First-principles data

Task: estimate the DFT-r2SCAN result for the (001) facet of Ge3 K2 Li1 Rb1 Si1 (space group P2$_1$2$_1$2$_1$).
Answer: VBM depth below vacuum 2.4 eV

Q: What does DFT-r2SCAN give for Ca3 N2 (space group C2/m)?
A: The modulus of elasticity in shear is 28 GPa and the E is 73 GPa.